Calculated properties

Q: What does GGA-PBE give for tetragonal LiNi₂Ga in I4/mmm, #139?
A: The crystal density is 6.96 g/cc, the energy relative to competing phases is -49 meV atom⁻¹, the energy of cohesion is 3.77 eV atom⁻¹ and the electronic density of states at the Fermi level N(E_F) is 0.30 per eV per atom.

Q: What does r²SCAN give for ScBe2 in Fd-3m?
A: The crystal density is 2.71 g/cc, the energy relative to competing phases is 67 meV atom⁻¹, the energy of cohesion is 3.97 eV atom⁻¹ and the electronic density of states at the Fermi level N(E_F) is 0.39 per eV per atom.

Task: estimate the r2SCAN+rVV10 result for Ta5Hg in P4/mmm (no spin).
Answer: crystal density 16.86 g/cc, energy of cohesion 6.98 eV atom⁻¹ and electronic density of states at the Fermi level N(E_F) 0.97 per eV per atom

Q: What does r²SCAN give for rhombohedral Hf₂TaN₂ in R3m, #160?
A: The crystal density is 14.23 g/cc, the energy relative to competing phases is 76 meV atom⁻¹, the energy of cohesion is 7.51 eV atom⁻¹ and the electronic density of states at the Fermi level N(E_F) is 0.34 per eV per atom.

Q: What does r²SCAN give for orthorhombic KTiNbO₅ in Pnma, #62?
A: The crystal density is 3.84 g/cc, the energy relative to competing phases is 3 meV atom⁻¹ and the energy of cohesion is 6.25 eV atom⁻¹.

Task: estimate the GGA-PBE result for rhombohedral YNb₄N₅ in R3̄m, #166.
Answer: crystal density 7.81 g/cc, energy of cohesion 7.06 eV atom⁻¹ and electronic density of states at the Fermi level N(E_F) 0.15 per eV per atom

Task: estimate the vdW-DF-cx result for ThTe3 in P21/m.
Answer: crystal density 7.45 g/cc and energy relative to competing phases 17 meV atom⁻¹
Measurements on it find a density of 7.44 g/cm³ (monoclinic, X-ray).

Task: estimate the r²SCAN result for Zr2N in P2/m.
Answer: crystal density 6.73 g/cc, energy relative to competing phases 47 meV atom⁻¹, energy of cohesion 6.72 eV atom⁻¹ and electronic density of states at the Fermi level N(E_F) 0.38 per eV per atom

Q: What does r²SCAN give for orthorhombic LaYGe₃ in Cmcm, #63?
A: The crystal density is 6.30 g/cc, the energy relative to competing phases is 41 meV atom⁻¹, the energy of cohesion is 4.76 eV atom⁻¹ and the electronic density of states at the Fermi level N(E_F) is 0.54 per eV per atom.

Q: What does r²SCAN give for orthorhombic Li₂SiF₆ (lithium hexafluorosilicate) in P2₁2₁2, #18?
A: The crystal density is 2.98 g/cc, the energy relative to competing phases is -75 meV atom⁻¹ and the energy of cohesion is 4.84 eV atom⁻¹.
In the lab, Li2SiF6 (hexagonal, P321) shows a density of 2.8 g/cm³.

Q: What does r²SCAN give for Lu2B3 in Cmcm?
A: The crystal density is 9.87 g/cc, the energy relative to competing phases is 61 meV atom⁻¹, the energy of cohesion is 6.08 eV atom⁻¹ and the electronic density of states at the Fermi level N(E_F) is 0.27 per eV per atom.

Q: What does r²SCAN give for triclinic KNaB₂S₄ in P1̄, #2?
A: The crystal density is 2.12 g/cc, the energy relative to competing phases is 74 meV atom⁻¹ and the energy of cohesion is 4.16 eV atom⁻¹.

Task: estimate the GGA-PBE result for rhombohedral NaBe₄As₃ in R3̄m, #166.
Answer: crystal density 3.64 g/cc, energy relative to competing phases 14 meV atom⁻¹ and energy of cohesion 3.31 eV atom⁻¹

Task: estimate the r2SCAN+rVV10 result for orthorhombic K₃HgI₅ in Cmc2₁, #36.
Answer: crystal density 3.93 g/cc and energy of cohesion 2.39 eV atom⁻¹

Q: What does r²SCAN give for orthorhombic CaZn₂ in Imma, #74?
A: The crystal density is 4.58 g/cc, the energy relative to competing phases is -37 meV atom⁻¹ and the electronic density of states at the Fermi level N(E_F) is 0.45 per eV per atom.

Task: estimate the r2SCAN+rVV10 result for tetragonal Ca₇Se₆Cl₂ in P4/mmm, #123.
Answer: crystal density 3.45 g/cc, energy relative to competing phases 58 meV atom⁻¹ and energy of cohesion 4.66 eV atom⁻¹

Q: What does r²SCAN give for tetragonal K₄CuO₄ in I4/m, #87?
A: The crystal density is 2.95 g/cc, the energy relative to competing phases is 67 meV atom⁻¹ and the energy of cohesion is 3.20 eV atom⁻¹.

Task: estimate the r²SCAN result for hexagonal Ta₄V₅Cr₃ in P6̄m2, #187.
Answer: crystal density 10.85 g/cc, energy relative to competing phases 42 meV atom⁻¹, energy of cohesion 5.55 eV atom⁻¹ and electronic density of states at the Fermi level N(E_F) 0.50 per eV per atom

Task: estimate the GGA-PBE result for CsCuO2 in I41/amd.
Answer: crystal density 4.10 g/cc, energy relative to competing phases 14 meV atom⁻¹ and energy of cohesion 3.61 eV atom⁻¹

Task: estimate the r²SCAN result for Rb2NaVO4 in P21/m.
Answer: crystal density 3.65 g/cc, energy relative to competing phases -26 meV atom⁻¹ and energy of cohesion 4.70 eV atom⁻¹

Q: What does r²SCAN give for hexagonal ScV₆Ge₄As₂ in P6/mmm, #191?
A: The crystal density is 6.77 g/cc, the energy of cohesion is 4.65 eV atom⁻¹ and the electronic density of states at the Fermi level N(E_F) is 0.536 per eV per atom.

Task: estimate the r²SCAN result for LiDyS2 in P63mc.
Answer: crystal density 4.72 g/cc and energy relative to competing phases 26 meV atom⁻¹

Q: What does GGA-PBE give for rhombohedral Li₂Ta₂Ir₃Al in R3m, #160?
A: The crystal density is 13.77 g/cc, the energy relative to competing phases is 26 meV atom⁻¹ and the energy of cohesion is 6.17 eV atom⁻¹.

Q: What does r²SCAN give for orthorhombic NbCoAl in Cmcm, #63?
A: The crystal density is 6.99 g/cc, the energy relative to competing phases is 77 meV atom⁻¹, the energy of cohesion is 5.29 eV atom⁻¹ and the electronic density of states at the Fermi level N(E_F) is 0.71 per eV per atom.